Formula; Symmetry; Case; Method; Energy relative to the unstrained cell [meV/atom]; Mean in-plane stress, positive in tension [GPa]
monoclinic Au1 Br2 Cl1 Cs1; Cm; -1% (100) biaxial strain; GGA-PBEsol; 0.755; -0.338
Si2GeO6; C2; +1.2% biaxial strain in the (001) plane; SevenNet-0 (machine-learned potential); 0.862; 0.828